Simulation summary

Crystal  Case  Method  Remark  Result
unmodified ZrO2(-111) in the monoclinic phase  ordered monolayer of the amine C12H27N (R-NH2 → RNH2*, R = dodecyl), 2.25 molecules per nm², 1 per cell  rev-vdW-DF2  this kind of calculation missed its lab check; such changes were mostly too negative  change in work function on coating (the step in the vacuum level, with no band bending) -1.34 eV
clean Mo(110) single-crystal surface  ordered monolayer of the sulfonic acid C18H38O3S (R-SO3H → RSO3* + ½ H2, R = octadecyl), 4.09 molecules per nm², 2 per cell  rev-vdW-DF2  this kind of calculation missed its lab check; such changes were mostly too negative  change in work function on coating -2.92 eV